A surface Ru atom (bonded to H and 9 Ru, and to S of the adsorbate; 0.1 Å above the adsorbate-free surface's top heavy atom) beside reacted BuSH (split into C4H9S (on Ru) and H (on Ru)) on clean Ru(0001) (surface coverage 0.99 nm⁻²) was studied in PBEsol ΔSCF on r2SCAN+rVV10 geometries (remark: its lab check passed, but had no case like this; other products may be lower), where its Ru 3d5/2 core-level binding energy relative to E$_{F}$ (calibrated against one experimental peak) equals 279.78 eV and its Ru 3d5/2 chemical shift referenced to the substrate's own Ru 3d5/2 line equals -0.21 eV.